Computed values

HSE06 on r2SCAN geometries predicts that an O atom (bonded to 4 Zn; 3.55 Å from the defect) at interstitial H (charge -1; as a hydroxyl; nearest metals Zn at 2.5 Å, Zn at 2.6 Å, Zn at 2.7 Å, Zn at 3.0 Å and Zn at 3.0 Å) in a-Ga-Zn-O (cation ratio Ga:Zn = 1:5) (remark: such values missed their lab check; a learned potential made the glass; it may ionize in a larger cell; metals trap two of the electrons, and in HSE06 such forms are almost never as stable as charge +1) has a quadrupole coupling C_Q of ¹⁷O of 2.87 MHz. DFT (r2SCAN) predicts that a regular As-As bond with added F near the interface of Al2O3 on As-terminated In0.5Ga0.5As(001) (1.2 Å into the In0.5Ga0.5As from interface 1, the upper As-terminated (001) face of In0.5Ga0.5As against Al2O3) (remark: one site in one model; one charge is only metastable; the passivant doesn't stay bonded at the defect; includes a wider rearrangement of the stack; the same calculation in HSE06 missed its lab check) has a transition level above valence band of In0.5Ga0.5As (+1/0) of -0.87 eV and a transition level above valence band of In0.5Ga0.5As (0/-1) of -0.27 eV. RPBE gives a C dangling bond (backed by three Si) near the interface of SiO2 on the polar faces of 4H-SiC (model 3) (0.7 Å into the 4H-SiC from interface 2, the C face, (000-1), of 4H-SiC against SiO2, total charge 0, reaction: C• + H2 → C-H + H) (remark: one path at one site in one model; the same calculation in HSE06 missed its lab check) an energy of the initial state relative to the neutral dangling bond alone and H2 in the gas of 0.36 eV, an energy of the transition state relative to the neutral dangling bond alone and H2 in the gas of 0.64 eV, an energy of the final state relative to the neutral dangling bond alone and H2 in the gas of 0.56 eV and a reaction energy from separated reactants to separated products of 0.28 eV. r2SCAN+rVV10 gives the reaction BH2* → BH* + H* (decomposition of an adsorbed fragment; the group's H moves to a surface Ge atom that is three or more bonds from its site, and its B atom bonds to a surface Ge atom that is bonded to its site) at the two atoms of one dimer (Ge-BH2 and Ge-H) on otherwise clean Ge(001)-2×1 with an in-plane strain of +1.5% (in-plane supercell area 2.64 nm²) (remark: the surface rearranged as it relaxed) a zero-point correction to the activation barrier of -0.12 eV and a zero-point correction to the reaction energy of -0.05 eV. r2SCAN+rVV10 gives the reaction [C4H7O2]* + MoCl5 → Cl* + [C4H7O2]MoCl4 at a full inhibitor layer of butanoic acid (bound by nPrCOOH + OH* → C4H7O2* + H2O; 3.4 per nm²) on amorphous SiO2 film surface with an areal OH density of 4.1/nm² (in-plane cell area 1.45 nm²) (remark: an unconfirmed saddle; one patch of a glass that a learned potential made; the slab has a lower form) a reacting Mo-O distance at the transition state of 2.35 Å, a reacting Cl-Si distance at the transition state of 2.35 Å, a reacting Mo-Cl distance at the transition state of 2.55 Å and a reacting O-Si distance at the transition state of 1.98 Å. ωB97M(2)//PBE0-D3(BJ) gives the gas-phase reaction GeCl3I → GeCl3 + I a bond dissociation enthalpy at 298 K of 250.8 kJ/mol. transition-state theory on optB88-vdW//r2SCAN+rVV10 gives the reaction [Cl]* + Ru(EtCp)2 → EtCp* + [Cl]Ru(EtCp) (Ru(EtCp)2 = bis(ethylcyclopentadienyl)ruthenium) at a full inhibitor layer of trichloro(propyl)silane (bound by Si(nPr)Cl3 → SiC3H7Cl2* + Cl*; 2.0 per nm²), less one molecule per cell, on bare Cu(111) slab (cell footprint 1.48 nm², gas pressure set to 10 Pa) (remark: not checked against measurements; a lower path may exist; from a constrained structure, not a true saddle; the products lie above the transition state; with estimated vibrations) a log10 of the rate constant of the reaction from the adsorbed state in s⁻¹ (250 °C) of -7.9. r2SCAN-D4//ωB97X-D3(BJ) gives the reaction BF2(NH3)(g) + e⁻ → BF(NH3)⁺(g) + F⁻(g) + e⁻ (remark: not checked against measurements) a thermochemical threshold energy at 0 K of 9.42 eV. r2SCAN on r2SCAN+rVV10 geometries gives intact adsorbed W(CO)6 on bare TiN (100) substrate (coverage = 0.86/nm2) a work function with the adsorbate of 3.86 eV. r2SCAN on r2SCAN+rVV10 geometries predicts that a surface Al atom (bonded to 3 O, and to I of the adsorbate; 0.4 Å above the adsorbate-free surface's top heavy atom; one of 3 alike) beside intact adsorbed HfI4 on pristine α-Al2O3(0001) (coverage = 0.73/nm2) (remark: at best metastable, as a reacted form is lower) has a Bader charge of Al (ground state) of 2.43 e, a Bader charge of Al (with the core hole, counting its charge) of 2.63 e and a range of the initial-state Al 2p3/2 shifts over the like atoms (highest less lowest) of 0.13 eV. ωB97M-V//ωB97X-D3(BJ) gives gaseous NbFCl3 (name: trichlorofluoroniobium) a change in the cation's energy on relaxing from the neutral's geometry of -0.37 eV and a change in the anion's energy on relaxing from the neutral's geometry of -0.52 eV. transition-state theory on optB88-vdW//r2SCAN+rVV10 gives the reaction N-[C4H8O]* + Ru(EtCp)(dmpd) → N-Ru(EtCp)* + [C4H8O]dmpd* (Ru(EtCp)(dmpd) = (2,4-dimethylpentadienyl)(ethylcyclopentadienyl)ruthenium) at a full inhibitor layer of butanal (bound by butanal → C4H8O*; 0.9 per nm²) on a-Si3N4 with 4.3 NH2/nm² and 4.3 NH/nm² (cell footprint 1.16 nm², gas pressure set to 10 Pa) (remark: not checked against measurements; crowded by its periodic images; from a constrained structure, not a true saddle; its edge-sharing tetrahedra may be unusually reactive; one patch of a glass that a learned potential made; the final products' energy is unknown; the slab has a lower form; with estimated vibrations) a log10 of the net rate per site in s⁻¹, ignoring competing reactions (150 °C) of -62.0, a log10 of the net rate per site in s⁻¹, ignoring competing reactions (250 °C) of -50.3 and a log10 of the net rate per site in s⁻¹, ignoring competing reactions (350 °C) of -42.3. r2SCAN + Landauer transport gives O at the asymmetric 33.6° grain boundary (-2 -13 5)/(-3 -3 2) (Σ33) in bcc Mo (putative ground state, 1.43 solutes/nm²) (remark: this method missed its lab check on pure metals' clean boundaries) a specific resistance added to the clean boundary's of 0.096 fΩ m², a specific resistance of 0.934 fΩ m², a mean electron reflection probability (incident from the (-2 -13 5) grain) of 53.5 %, a mean electron reflection probability (incident from the (-3 -3 2) grain) of 52.8 % and a Landauer conductance per area of 0.5689 ×10¹⁵ S/m². DD-PBE0 predicts that a single F-for-O substitution in a low-density model of amorphous InGaZnO4 at 4.75 g/cm³ (site: O, original first shell: 3 Zn at 1.95/2.00/2.05 Å + 1 In at 2.06 Å) (remark: a learned potential made the glass; not checked against measurements; one site in one model) has a reaction energy of filling the O vacancy (negative if favourable) (from ½F2, charge 0 when empty and +1 when filled, Fermi level at the conduction band minimum) of -3.92 eV and a reaction energy of filling the O vacancy (negative if favourable) (from ½F2, charge +2 when empty and +1 when filled, Fermi level at the conduction band minimum) of -5.50 eV. DFT-PBEsol gives a (110)-oriented TiO2/ZrO2 superlattice in the rutile structure (3 and 1 cation planes in turn, stress-free, space group Pm, the ideal rutile cell's axes a ≤ b, single domain at 0 K and fixed strain) (remark: the same calculation in r2SCAN+rVV10 missed its lab check; the rutile cell can't hold a distortion that may lower it; functionals give different space groups; the cell is polar, so this may be a frozen ferroelectric's response; undoped rutile TiO2 comes out much too soft) a lowest principal static permittivity of 26.8, a middle principal static permittivity of 117 and a highest principal static permittivity of 164. r2SCAN+rVV10 on rev-vdW-DF2 geometries gives an ordered monolayer of the thiol C8H18S (R-SH → RS* + H*, R = octyl, H* on a surface anion) on bare rutile SnO2(110) (4.66 molecules/nm², 2 per cell) (remark: this kind of calculation missed its lab check; sensitive to the slab's thickness; such changes were mostly too negative; the slab's gap closes, so charge may pass between its sides) a change in work function on coating (the step in the vacuum level, with no band bending) of -2.31 eV.